{"formula": "cubic Sc4CuRu3", "sg": "Im-3m", "xc": "PET-OMAD-S (machine-learned potential)", "transverse speed of sound in a polycrystal [km/s]": 2.733, "elastic Debye temperature [K]": 361.8}
{"formula": "orthorhombic Ti3Sn", "xc": "HSE03", "density of states within about 0.2 eV of the Fermi level [states/eV per atom]": 0.716}
{"formula": "tetragonal CsInS2", "sg": "I-4m2", "xc": "DFT-r2SCAN", "mean electron mass [electron masses]": 0.27}
{"formula": "monoclinic ScBiSb2Se2Te4", "sg": "Pm", "case": "biaxially strained by +1.5% in the (010) plane", "xc": "r²SCAN+D3(BJ)", "remark": "without LO-TO splitting", "top optical phonon [cm⁻¹]": 232}
{"formula": "monoclinic AuGeAs2", "sg": "C2/m", "case": "at 20 gigapascals", "xc": "HISS+SOC", "remark": "doubtful", "mean Fermi velocity [10⁵ m/s]": 10.72}
{"formula": "orthorhombic Zr4Nb4Sn3Ge", "sg": "Amm2", "xc": "DFT-PBEsol", "density of states within about 0.4 eV of the Fermi level [states/eV per atom]": 0.590, "highest zone-centre vibration of the computed cell [cm⁻¹]": 261.9}
{"formula": "trigonal KRhS2", "sg": "P-3m1", "xc": "PET-OMat-S (machine-learned potential)", "bulk modulus [GPa]": 66}
{"formula": "tetragonal LaRuIrP2", "sg": "I-4m2", "xc": "DFT-HSE06", "volume [Å³ per atom]": 17.7}
{"formula": "hexagonal Cu6AuAl", "sg": "P-6m2", "xc": "DFT-HSE06", "remark": "doubtful: it includes the strain energy of another functional's geometry", "energy of formation [eV per atom]": -0.11}
{"formula": "tetragonal ZrTi2CuCd2", "sg": "I4/mmm", "case": "lattice fixed to that of ZrTi2CuIn2", "xc": "PBEsol+DMFT", "largest lasting moment of a d shell in the paramagnet [μB]": 0.798, "largest instantaneous moment of a d shell [μB]": 1.868, "mass enhancement of the quasiparticles": 1.537}
{"formula": "monoclinic BaAg2SnS2Se2", "sg": "C2", "case": "biaxially strained by +1% in the (001) plane", "xc": "DFT-PBEsol", "lowest optical phonon at the zone centre (negative if imaginary) [cm⁻¹]": 34.09}
{"formula": "rhombohedral Ba2PtSi", "sg": "R3m", "xc": "PET-OMAD-S (machine-learned potential)", "lowest optical phonon at the zone centre (negative if imaginary) [cm⁻¹]": 56.53}